DFT results

* Pb$_3$MgS$_3$Se (Cm), (010) facet, film 10.2 angstroms in thickness: TASK electron affinity 3.0 eV
* Mo2Re2S5Te3 (Pm), As substituting for S (site 4 of 5), 1 in 10: r2SCAN density of states within about 0.4 eV of the Fermi level 0.379 states/eV per atom
* Al$_3$Cu$_3$Ni$_2$ (P$\bar{6}$2m): MACE-MPA-0 (machine-learned potential) shear modulus (Hill average) 55.21 GPa, Young's modulus (Hill average) 144.5 GPa, elastic constant C11 192.8 GPa, elastic constant C12 100.0 GPa, elastic constant C13 85.50 GPa, elastic constant C33 203.2 GPa
* HfSeHBr (R3m), sheet, 1 layer: r²SCAN+D3(BJ) (remark: doubtful) electron affinity 3.9 eV
* Sn$_5$AuSb$_4$ (I4/mmm): HSE06 computed band gap 0.0 eV
* Nb$_3$Ti$_7$ (C2/m), (010) facet, film 9.2 angstroms in thickness: HSEsol computed band gap 0.0 eV [observed: bulk Nb3Ti7 (phase not stated): band gap = 0 eV (a metal, no gap)]
* pseudowollastonite-type SrSiO$_3$, Ag-for-Sr substitution (Ag$_\text{Sr}$) (site 2 of 2), sublattice concentration 1/6: vdW-DF-C09 net spin moment of the cell 1 μB, largest spin moment on one atom 0.425 μB
* Pd2Sn (P-62m), (10-10) surface, 6.4 Å film: BEEF-vdW (remark: doubtful: it includes the strain energy of another functional's geometry) surface energy 1.1 J/m²
* Fe$_2$Nb$_2$Y (I4/mmm), neutral missing Fe atom (v$_\text{Fe}$), supercell size: 25 atoms, reference: pure elements: r²SCAN+rVV10 (remark: doubtful) formation energy 1.1 eV
* SnNiPtSc (F$\bar{4}$3m), (110) facet, film 4.5 angstroms in thickness: PBEsol surface energy 1.2 J/m²
* SrO$_2$ (Cmcm): LDA computed widest gap near the Fermi level 2.482 eV, computed gap between filled and empty levels 2.482 eV
* MgB2S4 (I4/m): MACE-MPA-0 (machine-learned potential) (remark: without LO-TO splitting) highest zone-center phonon frequency 743 cm⁻¹
* AlB$_2$ (P6/mmm), Au-for-Al substitution (Au$_\text{Al}$), 4.17% Au-doped: r2SCAN lattice constant a 3.003 Å, lattice constant c 3.287 Å, mean distance from the doped site to its 12 nearest neighbours 2.472 Å, change in volume per atom 1.252 %
* NbS (P3m1): PBEsol+DMFT largest lasting moment of a d shell in the paramagnet 0.103 μB, largest instantaneous moment of a d shell 1.719 μB
* CoRhTi$_4$ (P4/mmm): LDA (remark: doubtful) largest spin moment on one atom 0.001 μB
* ordered Mg$_{0.5}$Cd$_{0.25}$Hg$_{0.25}$Te (I$\bar{4}$): HSE06 computed widest gap near the Fermi level 1.913 eV, computed gap between filled and empty levels 1.913 eV